Simulation summary

r2SCAN run on AgO2 (Pa-3) finished: formation energy from the elements = 0.30 eV per atom
the study of a defect in DD-RSH-CAM (with r2SCAN's lattice and size correction) run on Na2HgGeO4 (Pmn21), hydrogen in an interstitial position (H_{i}) finished: H⁺ interstitial formation energy for EF at the top of the valence band (DD-RSH-CAM, chemical potential set by H2 gas) = -3.44 eV
r2SCAN+rVV10 run on Pd8Au7In3(100) surface (Cmmm) finished: surface energy = 1.45 J/m²
r2SCAN+rVV10 run on Bi3SbS6 (Pmc21) finished: elastic shear modulus = 17 GPa, Young's modulus = 44 GPa
r2SCAN run on Co5Pt4(301) surface (I4/mmm) finished: work function = 5.09 eV
r2SCAN run on Pd15ZnBi4 (P4/mmm) finished: net magnetization = 0.00 μB per atom
r2SCAN run on CsGaTe2 (C2/c) finished: calculated VBM–CBM gap = 1.76 eV
r2SCAN+rVV10 run on HgCd35Te24Se12 (P-4m2) finished: average volume per atom = 32.2 Å³ per atom
the study of a defect in DD-RSH-CAM (with r2SCAN+rVV10's lattice and size correction) run on yttrium sulfide fluoride (P213), fluorine vacancy (VF) finished: anion vacancy donor level below the conduction band minimum (DD-RSH-CAM) = 2.17 eV, defect acceptor ionization energy EA − EV from DD-RSH-CAM = 4.67 eV, DD-RSH-CAM depth of the defect's deepest level from the nearer band edge = 2.17 eV
HSE06 run on PbFCl-type zirconium oxysulfide finished: calculated minimum direct band gap = 1.60 eV, calculated electronic band gap Eg with SOC included = 1.55 eV, mass per unit volume = 5.68 g/cc, ΔE vs. competing phases = 27 meV atom⁻¹; vs expt.: ZrOS (cubic, P213): density 4.87 g/cm³
r2SCAN run on CaGd4Bi4O13 (C2/m) finished: formation energy from the elements = -2.54 eV per atom
r2SCAN run on KTlMgSnO4 (R3c) finished: net magnetization = 0.00 μB per atom
r2SCAN run on SnSi9 (I-4) finished: average volume per atom = 21.4 Å³ per atom
r2SCAN run on Pa2N3Te (P4/nmm), (001) surface finished: surface energy = 0.03 J/m²
r2SCAN run on PbLa2TeO8 (P-1) finished: elastic shear modulus = 53 GPa, Young's modulus = 141 GPa
HSE06+D3 run on Na2Cd2S3 (R-3m) finished: average volume per atom = 19.7 Å³ per atom
r2SCAN+rVV10 run on ScGaTeO6 (P42nm) finished: mass per unit volume = 5.67 g/cc, ΔE vs. competing phases = 29 meV atom⁻¹, E_coh per atom = 5.21 eV per atom
r2SCAN+U run on Ca7Mn8Si17O48 (P1) finished: elastic shear modulus = 47 GPa, Young's modulus = 120 GPa
r2SCAN run on V3W13SnBi (I4mm) finished: net magnetization = 0.00 μB per atom
r2SCAN run on Pb8Mo7O28(AsO4) (P-4) finished: mass per unit volume = 6.89 g/cc, ΔE vs. competing phases = 20 meV atom⁻¹, E_coh per atom = 5.12 eV per atom, electronic DOS g(EF) = 0.30 per eV per atom
r2SCAN run on Y2Si3 (Cmcm), (010) surface finished: surface energy = 1.12 J/m²
r2SCAN run on ScNi3(101) surface (P-4m2) finished: surface energy = 2.08 J/m²
r2SCAN run on RuIrSb2Te2 (P21) finished: elastic shear modulus = 45 GPa, Young's modulus = 121 GPa
r2SCAN run on Sr3Al3Ge2SbO14(10-10) surface (P321) finished: surface energy = 1.12 J/m²
r2SCAN+U run on TaVO5 (Pnma), element: O finished: O vacancy formation energy E_vac at the surface = 3.34 eV
r2SCAN run on Zr5CuGe3 (P63/mcm) finished: average volume per atom = 18.7 Å³ per atom
r2SCAN run on HfNb3Mn4Fe2Si2 (Cm) finished: net magnetization = 0.01 μB per atom
r2SCAN run on β-VTeO4 (P21/c) finished: calculated VBM–CBM gap = 1.57 eV
r2SCAN run on TiWN2 (P63/mmc), neutral N vacancy finished: vacancy-induced change in total magnetic moment = 2.44 Bohr magnetons
r2SCAN, from the Fermi surface run on CaCo2Si2 (P4/nmm) finished: directionally averaged Drude plasma energy = 3.78 eV
r2SCAN0 run on Ba7Ca16HgBr48 (P31m), no spin finished: average volume per atom = 36.7 Å³ per atom
r2SCAN+rVV10 run on K2Pt2In (P-3m1) finished: bulk modulus B = 20 GPa